Computed values

When AgBiO2 (P21/m) is calculated with DFT-r2SCAN, the electronic permittivity by r2SCAN is 5.72.

We ran DFT-r2SCAN on LiBeAs (P4/nmm) and found that its static permittivity is 15.1.

When BaSi6 (C2/m) is calculated with r2SCAN+rVV10, the highest plasma frequency is 1.57 eV and the ratio of the highest to the middle plasma frequency is 1.3.

We ran DFT-r2SCAN on Ta6NbSb (Pm-3) and found that its density is 14.63 g/cm³, its cohesive energy is 7.18 eV/atom and its states at Fermi level is 0.431 per eV per atom.

When LaBeSi (P63/mmc) is calculated with DFT-r2SCAN, the density is 4.75 g/cm³, the energy above competing phases is -16 meV/atom, the cohesive energy is 4.74 eV/atom and the states at Fermi level is 0.48 per eV per atom.

We ran DFT-r2SCAN on Cs2BeTiO4 (Imm2) and found that its density is 3.98 g/cm³, its energy above competing phases is 121 meV/atom and its cohesive energy is 5.24 eV/atom.

We ran r2SCAN+rVV10 on RbNbBr6 (F-43m) and found that its net moment is 0.00 μB/atom.

When K2Au (I4/mmm) is calculated with DFT-PBE, the net moment is 0.00 μB/atom.

We ran at 0 K, r2SCAN on SrNbO3F (Cmc21) and found that its largest clamped Pockels coefficient r is 22.04 pm/V, its clamped n³r in the best direction is 166.1 pm/V and its largest clamped n³r over the permittivity along the field is 7.62 pm/V.

When shandite-type Rh3Pb2Se2 is calculated with DFT-r2SCAN, the volume is 20.1 Å³/atom.

We ran r2SCAN+rVV10 on Rb2BiSe6 (R-3) and found that its width of the hyperbolic range of photon energy is 0.00 eV, its chroma C* is 10, its lightness L* is 56, its redness a* is -8, its yellowness b* is 5 and its least plasma energy over polarisations is 2.01 eV.

We ran DFT-r2SCAN on YGeSbO6 (P312) and found that its mean electron mass is 0.44 m_e.

We ran r2SCAN+rVV10 on LaSn (Cmcm) and found that its net moment is 0.00 μB/atom.

We ran DFT-r2SCAN on TlBiS2 (P63/mmc) and found that its hole mass in the heaviest direction is 0.33 mₑ, its density-of-states mass of the holes is 0.24 mₑ, its holes' distance to the next band at their edge is 0.82 eV, its holes' least distance to the next band, among the states near their edge is 0.62 eV and its greatest mass of either carrier in any direction is 0.33 mₑ.

We ran PBEsol with the coupling to phonons on MgPtAl2 (Cmcm) and found that its Sommerfeld coefficient γ is 4.39 mJ/(mol K²).

We ran r2SCAN+rVV10 on Al3CrO4(OH)4 (R3m) and found that its density is 3.44 g/cm³, its energy above competing phases is 31 meV/atom and its cohesive energy is 5.32 eV/atom.

We ran DFT-r2SCAN on RbTl3Br3Cl (Pm-3m) and found that its net moment is 0.00 μB/atom.

We ran DFT-r2SCAN on Mg3Hg4Pb (Im-3m) and found that its net moment is 0.00 μB/atom.

We ran r2SCAN+rVV10, from the optical spectrum on Rb3Au7 (Cmmm) and found that its plasma energy of the free electrons is 3.48 eV.

When La4N3 (Pm-3m) is calculated with DFT-r2SCAN, the net moment is 0.00 μB/atom.

When monoclinic AlNbO4 (C2/m) is calculated with DFT-r2SCAN, the density is 4.33 g/cm³, the energy above competing phases is -27 meV/atom and the cohesive energy is 6.66 eV/atom.

We ran G₀W₀@r2SCAN on Li3Lu(BO3)2 (P-3) and found that its least direct gap by G0W0 from r2SCAN is 8.43 eV and its excess of the least direct gap over the band gap by G0W0 from r2SCAN is 0.62 eV.

When TlIn5S8 (Cm) is calculated with DFT-r2SCAN, the density-of-states mass of the electrons is 0.84 mₑ, the electron mass in the lightest direction is 0.37 mₑ, the electron mass in the heaviest direction is 1.50 mₑ, the electrons' distance to the next band at their edge is 0.66 eV, the density-of-states mass of the holes is 3.84 mₑ and the hole mass in the lightest direction is 0.94 mₑ.

We ran r2SCAN+rVV10 fit to orders, Monte Carlo on Cs3Mn2GeCl9 (Amm2) (transition: Néel) and found that its Néel temperature by the fit to orders is 106 K.